Computed values

When ZnRh$_4$Ge$_2$ [P4/mmm] is calculated with PET-OMat-S (machine-learned potential), the bulk modulus is 183 GPa.
When ordered BaZn$_2$Al$_{0.5}$Ga$_{0.5}$Sn [Amm2] is calculated with PET-OMat-S (machine-learned potential), the bulk modulus is 44 GPa.
We ran PET-OMAD-S (machine-learned potential) on SnIn$_2$CdO$_6$ [R$\bar{3}$] and found that its bulk modulus is 133 GPa.
When Ti3Mo [Cmcm] is calculated with GGA-PBEsol, the bulk modulus is 144 GPa.
When AuLa$_2$ [Fm$\bar{3}$m] is calculated with HSE, the bulk modulus is 49 GPa.
When In$_2$SrBa$_2$As$_2$P$_2$ [Cm] is calculated with PET-MAD-S 1.6 (machine-learned potential), the bulk modulus is 40 GPa.
When TiMo$_2$Se$_6$ [C2/m] is calculated with rVV10, the bulk modulus is 42 GPa.
When Ir$_3$Pd$_3$GeSi$_2$ [P$\bar{6}$] is calculated with GGA-PBEsol, the bulk modulus is 232 GPa.
When Ta2MoIr [P4/mmm] is calculated with GGA-PBEsol, the bulk modulus is 269 GPa.
When LuPt3B [P4mm] is calculated with PET-OMAD-S (machine-learned potential), the bulk modulus is 190 GPa.
We ran PET-MAD-S 1.6 (machine-learned potential) on Ga$_2$Ba$_3$O$_6$ [I4/mmm] and found that its bulk modulus is 104 GPa.
We ran PET-OMat-S (machine-learned potential) on Zn$_2$Ta$_3$Zr [Fmm2] and found that its bulk modulus is 154 GPa.
When ordered Hf$_{0.5}$Zr$_{0.5}$Zn [P4/mmm] is calculated with GGA-PBEsol, the bulk modulus is 123 GPa.
When ordered Al$_{0.5}$In$_{0.5}$OCl [Pmm2] is calculated with rVV10, the bulk modulus is 43 GPa.
When Pd$_2$SrAs$_2$ [I4/mmm] is calculated with PET-OMAD-S (machine-learned potential), the bulk modulus is 85 GPa.
We ran HSE on WV$_2$B$_6$ [R$\bar{3}$m] and found that its bulk modulus is 328 GPa.